Relaxed structures from a DFT study of these cases:
- interstitial N in CaSi2 (R-3m)
- interstitial N next to a vacancy of Ca in CaSi2 (R-3m)
- off-center N on Si's site in CaSi2 (R-3m)

They can include metastable forms and reference structures, such as a clean host or a free molecule. Learned potentials proposed many of the starting structures, and made any amorphous part.

A periodic cell (Ca64NSi128), relaxed in r2SCAN:
193
Lattice="7.7393 13.4049 0 7.7393 -13.4049 0 0 -8.9366 -20.207" pbc="T T T"
Si 7.739 -20.113 -19.792
Si 5.803 -16.757 -19.789
Si 9.676 -16.757 -19.789
Si 3.865 -13.402 -19.792
Si 7.739 -13.403 -19.789
Si 11.614 -13.402 -19.792
Si 1.932 -10.056 -19.791
Si 5.8 -10.051 -19.792
Si 9.678 -10.051 -19.792
Si 13.547 -10.056 -19.791
Si 3.87 -6.707 -19.792
Si 7.739 -6.702 -19.802
Si 11.609 -6.707 -19.792
Si 5.808 -3.349 -19.792
Si 9.67 -3.349 -19.792
Si 7.739 0.004 -19.791
Ca 7.739 -15.639 -17.778
Ca 5.804 -12.289 -17.779
Ca 9.675 -12.289 -17.779
Ca 3.867 -8.938 -17.78
Ca 7.739 -8.938 -17.785
Ca 11.612 -8.938 -17.78
Ca 1.934 -5.585 -17.779
Ca 5.803 -5.584 -17.785
Ca 9.676 -5.584 -17.785
Ca 13.545 -5.585 -17.779
Ca 3.869 -2.233 -17.779
Ca 7.739 -2.231 -17.78
Ca 11.609 -2.233 -17.779
Ca 5.805 1.117 -17.778
Ca 9.674 1.117 -17.778
Ca 7.739 4.468 -17.778
Si 7.739 -17.872 -15.637
Si 5.805 -14.522 -15.637
Si 9.673 -14.522 -15.637
Si 3.87 -11.172 -15.637
Si 7.739 -11.173 -15.639
Si 11.609 -11.172 -15.637
Si 1.934 -7.818 -15.637
Si 5.803 -7.82 -15.643
Si 9.675 -7.82 -15.643
Si 13.545 -7.818 -15.637
Si 3.867 -4.467 -15.639
Si 7.739 -4.467 -15.643
Si 11.611 -4.467 -15.639
Si 5.803 -1.117 -15.637
Si 9.676 -1.117 -15.637
Si 7.739 2.234 -15.635
Si 7.739 -15.639 -14.683
Si 5.805 -12.29 -14.684
Si 9.674 -12.29 -14.684
Si 3.868 -8.938 -14.688
Si 7.739 -8.939 -14.692
Si 11.611 -8.938 -14.688
Si 1.934 -5.584 -14.684
Si 5.803 -5.584 -14.692
Si 9.676 -5.584 -14.692
Si 13.545 -5.584 -14.684
Si 3.868 -2.234 -14.684
Si 7.739 -2.232 -14.688
Si 11.611 -2.234 -14.684
Si 5.805 1.117 -14.686
Si 9.673 1.117 -14.686
Si 7.739 4.467 -14.686
Ca 5.801 -7.821 -12.557
Ca 9.677 -7.821 -12.557
Ca 7.739 -4.465 -12.557
Ca 7.739 -17.874 -12.535
Ca 5.804 -14.522 -12.535
Ca 9.674 -14.522 -12.535
Ca 3.862 -11.174 -12.542
Ca 7.739 -11.166 -12.539
Ca 11.616 -11.174 -12.542
Ca 1.928 -7.824 -12.542
Ca 13.551 -7.824 -12.542
Ca 3.874 -4.471 -12.539
Ca 11.605 -4.471 -12.539
Ca 5.805 -1.109 -12.542
Ca 9.674 -1.109 -12.542
Ca 7.739 2.234 -12.534
Si 5.792 -10.064 -10.554
Si 9.687 -10.064 -10.554
Si 3.855 -6.708 -10.554
Si 7.739 -6.702 -10.582
Si 11.624 -6.708 -10.554
Si 5.802 -3.335 -10.554
Si 9.677 -3.335 -10.554
Si 7.739 -13.405 -10.511
Si 1.935 -3.351 -10.511
Si 13.544 -3.351 -10.511
Si 3.87 0 -10.509
Si 7.739 0 -10.513
Si 11.609 0 -10.509
Si 5.804 3.351 -10.513
Si 9.674 3.351 -10.513
Si 7.739 6.703 -10.509
Si 7.739 -8.95 -9.773
Si 5.793 -5.579 -9.773
Si 9.685 -5.579 -9.773
Si 7.739 -15.639 -9.691
Si 5.805 -12.282 -9.699
Si 9.673 -12.282 -9.699
Si 3.877 -8.933 -9.703
Si 11.602 -8.933 -9.703
Si 1.94 -5.587 -9.699
Si 13.539 -5.587 -9.699
Si 3.874 -2.238 -9.699
Si 7.739 -2.242 -9.703
Si 11.605 -2.238 -9.699
Si 5.804 1.117 -9.691
Si 9.675 1.117 -9.691
Si 7.739 4.469 -9.691
Ca 7.739 -11.146 -7.669
Ca 3.891 -4.481 -7.669
Ca 11.587 -4.481 -7.669
Ca 1.938 -1.116 -7.672
Ca 5.812 -1.134 -7.666
Ca 9.667 -1.134 -7.666
Ca 13.541 -1.116 -7.672
Ca 3.858 2.249 -7.666
Ca 7.739 2.234 -7.666
Ca 11.62 2.249 -7.666
Ca 5.786 5.588 -7.666
Ca 9.693 5.588 -7.666
Ca 7.739 8.933 -7.672
Ca 5.895 -7.767 -7.65
Ca 9.584 -7.767 -7.65
Ca 7.739 -4.572 -7.65
N 7.739 -6.702 -7.006
Si 7.739 -13.4 -5.524
Si 5.811 -10.044 -5.496
Si 9.668 -10.044 -5.496
Si 3.881 -6.702 -5.496
Si 11.598 -6.702 -5.496
Si 1.939 -3.354 -5.524
Si 5.809 -3.361 -5.496
Si 9.669 -3.361 -5.496
Si 13.54 -3.354 -5.524
Si 3.872 0.001 -5.525
Si 7.739 -0.004 -5.517
Si 11.607 0.001 -5.525
Si 5.801 3.353 -5.517
Si 9.678 3.353 -5.517
Si 7.739 6.7 -5.525
Si 7.739 -6.702 -5.332
Si 7.739 -11.175 -4.551
Si 3.866 -4.466 -4.551
Si 11.612 -4.466 -4.551
Si 1.935 -1.117 -4.575
Si 5.8 -1.118 -4.567
Si 9.679 -1.118 -4.567
Si 13.544 -1.117 -4.575
Si 3.866 2.231 -4.567
Si 7.739 2.234 -4.57
Si 11.612 2.231 -4.567
Si 5.806 5.59 -4.567
Si 9.673 5.59 -4.567
Si 7.739 8.937 -4.575
Si 5.759 -7.846 -4.466
Si 9.72 -7.846 -4.466
Si 7.739 -4.416 -4.466
Ca 7.739 -13.407 -2.423
Ca 5.798 -10.062 -2.399
Ca 9.681 -10.062 -2.399
Ca 3.859 -6.704 -2.399
Ca 7.739 -6.702 -2.374
Ca 11.62 -6.704 -2.399
Ca 1.933 -3.35 -2.423
Ca 13.546 -3.35 -2.423
Ca 5.8 -3.341 -2.399
Ca 9.678 -3.341 -2.399
Ca 3.869 -0.001 -2.426
Ca 7.739 -0.002 -2.422
Ca 11.61 -0.001 -2.426
Ca 5.803 3.352 -2.422
Ca 9.676 3.352 -2.422
Ca 7.739 6.704 -2.426
Si 7.739 -8.941 -0.385
Si 5.801 -5.583 -0.385
Si 9.678 -5.583 -0.385
Si 3.865 -2.231 -0.396
Si 7.739 -2.229 -0.386
Si 11.614 -2.231 -0.396
Si 1.935 1.111 -0.396
Si 5.803 1.116 -0.403
Si 9.675 1.116 -0.403
Si 13.544 1.111 -0.396
Si 3.874 4.466 -0.386
Si 7.739 4.47 -0.403
Si 11.604 4.466 -0.386
Si 5.81 7.822 -0.396
Si 9.669 7.822 -0.396
Si 7.739 11.171 -0.401

A periodic cell (Ca63NSi128), relaxed in r2SCAN:
192
Lattice="7.7393 13.4049 0 7.7393 -13.4049 0 0 -8.9366 -20.207" pbc="T T T"
Si 7.881 -13.567 -19.962
Si 11.404 -13.58 -20.023
Si 5.78 -16.765 -19.761
Si 9.652 -16.661 -19.842
Si 3.879 -13.425 -19.771
Si 5.816 -10.072 -19.808
Si 9.678 -10.096 -19.824
Si 13.528 -10.072 -19.815
Si 1.949 -10.041 -19.799
Si 3.89 -6.719 -19.768
Si 7.745 -6.719 -19.793
Si 11.599 -6.723 -19.79
Si 9.674 -3.355 -19.789
Si 5.832 -3.343 -19.783
Si 7.766 0 -19.799
Si 7.712 -20.156 -19.719
Ca 9.666 -12.351 -17.864
Ca 5.736 1.063 -17.867
Ca 7.725 -15.655 -17.781
Ca 5.851 -12.331 -17.838
Ca 7.749 -8.967 -17.785
Ca 11.6 -8.966 -17.786
Ca 3.881 -8.946 -17.777
Ca 1.921 -5.557 -17.81
Ca 5.803 -5.583 -17.779
Ca 9.674 -5.592 -17.768
Ca 13.54 -5.592 -17.765
Ca 3.868 -2.24 -17.8
Ca 7.745 -2.227 -17.77
Ca 11.608 -2.234 -17.764
Ca 9.68 1.119 -17.781
Ca 7.73 4.429 -17.772
Si 11.6 -11.191 -15.655
Si 7.737 -17.88 -15.624
Si 5.809 -14.525 -15.628
Si 9.67 -14.531 -15.633
Si 3.88 -11.179 -15.642
Si 7.743 -11.189 -15.648
Si 1.933 -7.824 -15.64
Si 5.81 -7.824 -15.633
Si 9.673 -7.825 -15.63
Si 13.537 -7.83 -15.629
Si 3.864 -4.473 -15.636
Si 7.74 -4.47 -15.625
Si 11.605 -4.472 -15.619
Si 5.796 -1.121 -15.639
Si 9.674 -1.117 -15.623
Si 7.727 2.218 -15.645
Si 7.739 -15.645 -14.673
Si 5.809 -12.291 -14.688
Si 9.673 -12.298 -14.694
Si 7.741 -8.951 -14.687
Si 11.604 -8.954 -14.688
Si 3.871 -8.942 -14.686
Si 1.934 -5.593 -14.682
Si 5.803 -5.588 -14.682
Si 9.671 -5.591 -14.67
Si 13.54 -5.594 -14.673
Si 3.866 -2.24 -14.682
Si 7.735 -2.232 -14.678
Si 11.609 -2.234 -14.672
Si 5.795 1.111 -14.697
Si 9.674 1.121 -14.686
Si 7.737 4.457 -14.687
Ca 7.741 -17.875 -12.531
Ca 5.809 -14.516 -12.529
Ca 9.675 -14.52 -12.535
Ca 3.873 -11.168 -12.54
Ca 7.743 -11.171 -12.541
Ca 11.604 -11.173 -12.544
Ca 1.934 -7.823 -12.54
Ca 5.807 -7.819 -12.539
Ca 9.674 -7.822 -12.535
Ca 13.54 -7.822 -12.535
Ca 3.869 -4.469 -12.536
Ca 7.736 -4.462 -12.531
Ca 11.609 -4.464 -12.526
Ca 5.798 -1.109 -12.537
Ca 9.672 -1.105 -12.529
Ca 7.732 2.236 -12.542
Si 7.745 -13.394 -10.505
Si 5.808 -10.047 -10.515
Si 9.674 -10.047 -10.51
Si 3.869 -6.701 -10.517
Si 7.741 -6.692 -10.513
Si 11.609 -6.694 -10.511
Si 1.936 -3.345 -10.508
Si 5.802 -3.338 -10.512
Si 9.673 -3.332 -10.511
Si 13.548 -3.343 -10.507
Si 3.865 0.012 -10.504
Si 7.731 0.016 -10.507
Si 11.615 0.012 -10.507
Si 5.798 3.359 -10.509
Si 9.674 3.352 -10.514
Si 7.74 6.702 -10.511
Si 7.743 -15.628 -9.689
Si 5.813 -12.275 -9.686
Si 9.674 -12.273 -9.676
Si 3.87 -8.935 -9.696
Si 7.74 -8.927 -9.697
Si 11.603 -8.925 -9.687
Si 1.936 -5.583 -9.698
Si 5.801 -5.576 -9.706
Si 9.675 -5.566 -9.701
Si 13.547 -5.579 -9.695
Si 3.868 -2.222 -9.69
Si 7.735 -2.217 -9.692
Si 11.613 -2.221 -9.692
Si 5.795 1.131 -9.679
Si 9.675 1.121 -9.688
Si 7.74 4.467 -9.693
Ca 5.804 -7.805 -7.67
Ca 9.654 -7.77 -7.669
Ca 3.87 -4.458 -7.673
Ca 11.62 -4.45 -7.67
Ca 7.733 -4.445 -7.675
Ca 1.937 -1.101 -7.656
Ca 5.796 -1.095 -7.654
Ca 9.68 -1.114 -7.653
Ca 13.552 -1.097 -7.66
Ca 7.742 2.232 -7.654
Ca 11.615 2.236 -7.657
Ca 5.81 5.59 -7.673
Ca 9.68 5.588 -7.67
Ca 7.748 8.948 -7.671
Ca 7.748 -11.135 -7.64
Ca 3.853 2.274 -7.63
Si 7.66 -6.628 -5.556
Si 7.752 -13.366 -5.506
Si 5.802 -10.037 -5.527
Si 3.874 -6.699 -5.537
Si 11.643 -6.678 -5.534
Si 9.684 -3.353 -5.524
Si 1.943 -3.338 -5.52
Si 5.802 -3.321 -5.531
Si 13.568 -3.325 -5.531
Si 3.86 0.046 -5.499
Si 7.745 -0.008 -5.501
Si 11.609 0.005 -5.504
Si 5.813 3.339 -5.513
Si 9.681 3.351 -5.51
Si 7.764 6.712 -5.531
Si 9.665 -9.937 -5.437
Si 7.742 -11.124 -4.552
Si 5.806 -7.807 -4.57
Si 9.596 -7.603 -4.56
Si 3.881 -4.463 -4.583
Si 7.737 -4.442 -4.576
Si 11.641 -4.448 -4.587
Si 1.937 -1.101 -4.564
Si 5.788 -1.102 -4.559
Si 9.683 -1.138 -4.552
Si 13.56 -1.097 -4.567
Si 7.747 2.225 -4.555
Si 11.626 2.24 -4.557
Si 5.846 5.573 -4.6
Si 9.69 5.594 -4.573
Si 7.747 8.945 -4.572
Si 3.85 2.288 -4.531
N 9.585 -7.429 -2.848
Ca 11.856 -6.729 -2.46
Ca 7.75 -13.366 -2.418
Ca 5.854 -9.972 -2.399
Ca 9.623 -9.784 -2.368
Ca 3.956 -6.707 -2.423
Ca 9.662 -3.486 -2.361
Ca 1.952 -3.351 -2.429
Ca 5.852 -3.431 -2.419
Ca 13.546 -3.349 -2.417
Ca 7.743 -0.064 -2.397
Ca 3.858 0.02 -2.409
Ca 11.61 -0.044 -2.4
Ca 5.801 3.337 -2.397
Ca 9.688 3.339 -2.422
Ca 7.78 6.71 -2.409
Si 9.244 -6.315 -1.552
Si 5.825 -5.607 -0.388
Si 3.879 -2.254 -0.401
Si 11.612 -2.329 -0.369
Si 1.93 1.147 -0.394
Si 5.808 1.1 -0.396
Si 9.672 1.09 -0.413
Si 13.54 1.107 -0.396
Si 7.747 4.456 -0.4
Si 11.603 4.455 -0.386
Si 9.699 7.817 -0.401
Si 7.751 11.177 -0.404
Si 7.722 -8.977 -0.265
Si 7.737 -2.334 -0.343
Si 3.874 4.463 -0.32
Si 5.809 7.851 -0.35

A periodic cell (Ca63NSi128), relaxed in r2SCAN:
192
Lattice="7.7393 13.4049 0 7.7393 -13.4049 0 0 -8.9366 -20.207" pbc="T T T"
Si 7.739 -20.074 -19.781
Si 5.808 -16.751 -19.764
Si 9.671 -16.751 -19.764
Si 1.933 -10.043 -19.8
Si 13.546 -10.043 -19.8
Si 3.866 -6.697 -19.799
Si 7.739 -6.699 -19.795
Si 11.612 -6.697 -19.799
Si 5.804 -3.349 -19.795
Si 9.675 -3.349 -19.795
Si 7.739 -0.006 -19.815
Si 3.876 -13.408 -19.735
Si 7.739 -13.397 -19.726
Si 11.603 -13.408 -19.735
Si 5.789 -10.036 -19.749
Si 9.69 -10.036 -19.749
Ca 7.739 -15.631 -17.756
Ca 5.806 -12.286 -17.75
Ca 9.673 -12.286 -17.75
Ca 3.857 -8.928 -17.764
Ca 7.739 -8.94 -17.766
Ca 11.621 -8.928 -17.764
Ca 1.931 -5.579 -17.77
Ca 5.802 -5.583 -17.771
Ca 9.677 -5.583 -17.771
Ca 13.547 -5.579 -17.77
Ca 3.861 -2.229 -17.767
Ca 7.739 -2.23 -17.774
Ca 11.618 -2.229 -17.767
Ca 5.812 1.125 -17.776
Ca 9.666 1.125 -17.776
Ca 7.739 4.482 -17.781
Si 7.739 -17.869 -15.619
Si 5.803 -14.52 -15.613
Si 9.676 -14.52 -15.613
Si 3.867 -11.167 -15.621
Si 7.739 -11.166 -15.613
Si 11.611 -11.167 -15.621
Si 1.934 -7.815 -15.623
Si 5.805 -7.816 -15.623
Si 9.674 -7.816 -15.623
Si 13.544 -7.815 -15.623
Si 3.871 -4.467 -15.623
Si 7.739 -4.467 -15.626
Si 11.608 -4.467 -15.623
Si 5.806 -1.116 -15.626
Si 9.673 -1.116 -15.626
Si 7.739 2.238 -15.627
Si 7.739 -15.637 -14.663
Si 5.802 -12.284 -14.665
Si 9.676 -12.284 -14.665
Si 3.869 -8.933 -14.671
Si 7.739 -8.932 -14.668
Si 11.61 -8.933 -14.671
Si 1.936 -5.583 -14.671
Si 5.805 -5.583 -14.671
Si 9.674 -5.583 -14.671
Si 13.543 -5.583 -14.671
Si 3.873 -2.233 -14.67
Si 7.739 -2.234 -14.673
Si 11.606 -2.233 -14.67
Si 5.807 1.118 -14.675
Si 9.672 1.118 -14.675
Si 7.739 4.47 -14.675
Ca 7.739 -17.877 -12.529
Ca 5.802 -14.523 -12.525
Ca 9.677 -14.523 -12.525
Ca 3.865 -11.169 -12.531
Ca 7.739 -11.169 -12.525
Ca 11.614 -11.169 -12.531
Ca 1.935 -7.82 -12.532
Ca 5.804 -7.819 -12.531
Ca 9.675 -7.819 -12.531
Ca 13.544 -7.82 -12.532
Ca 3.87 -4.469 -12.531
Ca 7.739 -4.469 -12.535
Ca 11.608 -4.469 -12.531
Ca 5.807 -1.118 -12.532
Ca 9.672 -1.118 -12.532
Ca 7.739 2.232 -12.532
Si 7.739 -13.408 -10.514
Si 5.799 -10.058 -10.521
Si 9.679 -10.058 -10.521
Si 3.867 -6.706 -10.518
Si 7.739 -6.706 -10.524
Si 11.611 -6.706 -10.518
Si 1.931 -3.355 -10.52
Si 5.803 -3.353 -10.522
Si 9.676 -3.353 -10.522
Si 13.548 -3.355 -10.52
Si 3.872 0.002 -10.521
Si 7.739 -0.005 -10.515
Si 11.606 0.002 -10.521
Si 5.807 3.349 -10.518
Si 9.671 3.349 -10.518
Si 7.739 6.696 -10.521
Si 7.739 -15.643 -9.699
Si 5.802 -12.291 -9.704
Si 9.676 -12.291 -9.704
Si 3.866 -8.941 -9.703
Si 7.739 -8.945 -9.721
Si 11.613 -8.941 -9.703
Si 1.93 -5.59 -9.707
Si 5.805 -5.588 -9.712
Si 9.674 -5.588 -9.712
Si 13.549 -5.59 -9.707
Si 3.866 -2.234 -9.717
Si 7.739 -2.243 -9.704
Si 11.613 -2.234 -9.717
Si 5.806 1.117 -9.702
Si 9.672 1.117 -9.702
Si 7.739 4.465 -9.698
Ca 7.739 -11.177 -7.688
Ca 5.811 -7.829 -7.693
Ca 9.667 -7.829 -7.693
Ca 3.858 -4.468 -7.7
Ca 7.739 -4.493 -7.664
Ca 11.621 -4.468 -7.7
Ca 1.938 -1.121 -7.678
Ca 5.799 -1.122 -7.691
Ca 9.68 -1.122 -7.691
Ca 13.541 -1.121 -7.678
Ca 3.87 2.227 -7.675
Ca 7.739 2.231 -7.669
Ca 11.608 2.227 -7.675
Ca 5.806 5.583 -7.673
Ca 9.672 5.583 -7.673
Ca 7.739 8.932 -7.673
Si 5.796 -10.06 -5.557
Si 9.683 -10.06 -5.557
Si 7.739 -6.783 -5.591
Si 3.872 -6.712 -5.565
Si 11.607 -6.712 -5.565
Si 5.765 -3.342 -5.631
Si 9.714 -3.342 -5.631
Si 7.739 -13.41 -5.535
Si 1.932 -3.361 -5.537
Si 13.547 -3.361 -5.537
Si 3.877 -0.003 -5.534
Si 7.739 -0.006 -5.542
Si 11.601 -0.003 -5.534
Si 5.803 3.349 -5.523
Si 9.675 3.349 -5.523
Si 7.739 6.696 -5.524
Si 7.739 -4.522 -4.701
Si 7.739 -11.167 -4.606
Si 5.81 -7.827 -4.613
Si 9.668 -7.827 -4.613
Si 3.878 -4.475 -4.621
Si 11.6 -4.475 -4.621
Si 1.939 -1.123 -4.589
Si 5.806 -1.142 -4.606
Si 9.672 -1.142 -4.606
Si 13.54 -1.123 -4.589
Si 3.86 2.227 -4.584
Si 7.739 2.225 -4.576
Si 11.618 2.227 -4.584
Si 5.79 5.593 -4.581
Si 9.689 5.593 -4.581
Si 7.739 8.936 -4.582
N 7.739 -4.412 -3.057
Ca 5.841 -9.98 -2.457
Ca 9.637 -9.98 -2.457
Ca 3.997 -6.687 -2.454
Ca 11.482 -6.687 -2.454
Ca 5.905 -3.438 -2.451
Ca 9.574 -3.438 -2.451
Ca 7.739 -13.396 -2.447
Ca 1.963 -3.362 -2.445
Ca 13.516 -3.362 -2.445
Ca 3.878 -0.015 -2.439
Ca 7.739 -0.045 -2.438
Ca 11.601 -0.015 -2.439
Ca 5.79 3.358 -2.437
Ca 9.688 3.358 -2.437
Ca 7.739 6.709 -2.433
Si 7.739 -8.886 -0.435
Si 5.827 -5.588 -0.366
Si 9.651 -5.588 -0.366
Si 3.875 -2.243 -0.386
Si 11.604 -2.243 -0.386
Si 1.925 1.137 -0.416
Si 5.804 1.117 -0.406
Si 9.675 1.117 -0.406
Si 13.554 1.137 -0.416
Si 3.859 4.48 -0.401
Si 7.739 4.47 -0.416
Si 11.619 4.48 -0.401
Si 5.778 7.821 -0.408
Si 9.7 7.821 -0.408
Si 7.739 11.172 -0.419
Si 7.739 -2.212 -0.313

A periodic cell (Ca63NSi128), relaxed in r2SCAN:
192
Lattice="7.7393 13.4049 0 7.7393 -13.4049 0 0 -8.9366 -20.207" pbc="T T T"
Si 7.739 -20.108 -19.78
Si 5.81 -16.778 -19.787
Si 9.669 -16.778 -19.787
Si 3.9 -13.446 -19.779
Si 7.739 -13.44 -19.791
Si 11.579 -13.446 -19.779
Si 1.948 -10.092 -19.805
Si 5.82 -10.091 -19.822
Si 9.659 -10.091 -19.822
Si 13.531 -10.092 -19.805
Si 3.874 -6.738 -19.786
Si 7.739 -6.725 -19.797
Si 11.605 -6.738 -19.786
Si 5.811 -3.368 -19.785
Si 9.668 -3.368 -19.785
Si 7.739 -0.022 -19.792
Ca 7.739 -15.656 -17.777
Ca 5.812 -12.312 -17.779
Ca 9.666 -12.312 -17.779
Ca 3.88 -8.964 -17.781
Ca 7.739 -8.953 -17.779
Ca 11.599 -8.964 -17.781
Ca 1.936 -5.596 -17.779
Ca 5.804 -5.599 -17.775
Ca 9.674 -5.599 -17.775
Ca 13.543 -5.596 -17.779
Ca 3.862 -2.253 -17.773
Ca 11.616 -2.253 -17.773
Ca 7.739 -2.243 -17.767
Ca 5.794 1.094 -17.779
Ca 9.685 1.094 -17.779
Ca 7.739 4.45 -17.794
Si 7.739 -17.879 -15.632
Si 5.807 -14.529 -15.625
Si 9.672 -14.529 -15.625
Si 3.875 -11.177 -15.628
Si 7.739 -11.176 -15.626
Si 11.604 -11.177 -15.628
Si 1.939 -7.827 -15.639
Si 5.807 -7.826 -15.631
Si 9.672 -7.826 -15.631
Si 13.539 -7.827 -15.639
Si 3.871 -4.474 -15.628
Si 7.739 -4.471 -15.629
Si 11.607 -4.474 -15.628
Si 5.803 -1.118 -15.625
Si 9.676 -1.118 -15.625
Si 7.739 2.229 -15.635
Si 7.739 -15.647 -14.673
Si 5.806 -12.293 -14.673
Si 9.672 -12.293 -14.673
Si 3.873 -8.942 -14.679
Si 7.739 -8.942 -14.674
Si 11.606 -8.942 -14.679
Si 1.934 -5.592 -14.684
Si 5.806 -5.591 -14.678
Si 9.673 -5.591 -14.678
Si 13.544 -5.592 -14.684
Si 3.869 -2.237 -14.675
Si 7.739 -2.234 -14.676
Si 11.61 -2.237 -14.675
Si 5.803 1.122 -14.675
Si 9.676 1.122 -14.675
Si 7.739 4.466 -14.693
Ca 7.739 -17.877 -12.533
Ca 5.805 -14.521 -12.527
Ca 9.674 -14.521 -12.527
Ca 3.884 -11.155 -12.518
Ca 7.739 -11.171 -12.523
Ca 11.594 -11.155 -12.518
Ca 1.929 -7.819 -12.546
Ca 5.804 -7.814 -12.534
Ca 9.674 -7.814 -12.534
Ca 13.549 -7.819 -12.546
Ca 3.868 -4.467 -12.537
Ca 7.739 -4.458 -12.538
Ca 11.61 -4.467 -12.537
Ca 5.804 -1.094 -12.538
Ca 9.674 -1.094 -12.538
Ca 7.739 2.278 -12.526
Si 7.739 -13.401 -10.503
Si 5.83 -10.025 -10.479
Si 9.648 -10.025 -10.479
Si 3.847 -6.704 -10.55
Si 7.739 -6.685 -10.518
Si 11.631 -6.704 -10.55
Si 1.932 -3.349 -10.51
Si 5.799 -3.32 -10.547
Si 9.68 -3.32 -10.547
Si 13.546 -3.349 -10.51
Si 3.863 0.018 -10.508
Si 11.615 0.018 -10.508
Si 7.739 0.07 -10.544
Si 5.771 3.388 -10.483
Si 9.707 3.388 -10.483
Si 7.739 6.699 -10.515
Si 5.769 -5.572 -9.769
Si 9.71 -5.572 -9.769
Si 7.739 -2.162 -9.782
Si 7.739 -15.637 -9.692
Si 5.812 -12.271 -9.688
Si 9.667 -12.271 -9.688
Si 1.93 -5.588 -9.706
Si 13.548 -5.588 -9.706
Si 3.865 -2.221 -9.709
Si 11.613 -2.221 -9.709
Si 5.794 1.146 -9.696
Si 9.684 1.146 -9.696
Si 7.739 4.474 -9.688
Si 3.919 -8.896 -9.638
Si 7.739 -8.884 -9.609
Si 11.56 -8.896 -9.638
Ca 7.739 -4.408 -7.947
Ca 7.739 -11.151 -7.652
Ca 3.847 -4.466 -7.703
Ca 11.631 -4.466 -7.703
Ca 1.935 -1.117 -7.674
Ca 5.805 -1.106 -7.7
Ca 9.674 -1.106 -7.7
Ca 13.543 -1.117 -7.674
Ca 7.739 2.239 -7.668
Ca 3.851 2.256 -7.66
Ca 11.627 2.256 -7.66
Ca 5.787 5.578 -7.663
Ca 9.692 5.578 -7.663
Ca 7.739 8.924 -7.676
Ca 5.968 -7.569 -7.464
Ca 9.51 -7.569 -7.464
N 7.739 -6.055 -6.378
Si 5.774 -3.359 -5.588
Si 9.705 -3.359 -5.588
Si 7.739 -13.422 -5.519
Si 5.801 -10.112 -5.512
Si 9.677 -10.112 -5.512
Si 3.86 -6.716 -5.501
Si 11.618 -6.716 -5.501
Si 1.928 -3.372 -5.531
Si 13.551 -3.372 -5.531
Si 3.884 -0.041 -5.529
Si 7.739 -0.019 -5.535
Si 11.595 -0.041 -5.529
Si 5.798 3.33 -5.514
Si 9.68 3.33 -5.514
Si 7.739 6.68 -5.525
Si 7.739 -4.659 -5.114
Si 7.739 -6.96 -4.85
Si 3.867 -4.484 -4.582
Si 11.611 -4.484 -4.582
Si 5.824 -1.156 -4.577
Si 9.655 -1.156 -4.577
Si 1.938 -1.141 -4.574
Si 13.541 -1.141 -4.574
Si 3.874 2.18 -4.564
Si 7.739 2.214 -4.568
Si 11.604 2.18 -4.564
Si 5.81 5.569 -4.56
Si 9.669 5.569 -4.56
Si 7.739 8.911 -4.573
Si 7.739 -11.203 -4.54
Si 5.654 -7.974 -4.43
Si 9.825 -7.974 -4.43
Ca 5.806 -3.457 -2.472
Ca 9.672 -3.457 -2.472
Ca 7.739 -13.433 -2.418
Ca 5.81 -10.084 -2.372
Ca 9.669 -10.084 -2.372
Ca 3.89 -6.736 -2.38
Ca 11.589 -6.736 -2.38
Ca 1.939 -3.375 -2.427
Ca 13.54 -3.375 -2.427
Ca 3.875 -0.043 -2.421
Ca 7.739 -0.037 -2.433
Ca 11.604 -0.043 -2.421
Ca 5.794 3.33 -2.417
Ca 9.684 3.33 -2.417
Ca 7.739 6.687 -2.412
Si 5.842 -5.633 -0.454
Si 9.637 -5.633 -0.454
Si 7.739 -2.293 -0.454
Si 7.739 -8.923 -0.446
Si 3.886 -2.284 -0.412
Si 11.592 -2.284 -0.412
Si 1.93 1.087 -0.384
Si 5.809 1.089 -0.408
Si 9.67 1.089 -0.408
Si 13.549 1.087 -0.384
Si 3.874 4.44 -0.365
Si 7.739 4.446 -0.401
Si 11.605 4.44 -0.365
Si 5.794 7.805 -0.389
Si 9.685 7.805 -0.389
Si 7.739 11.144 -0.404
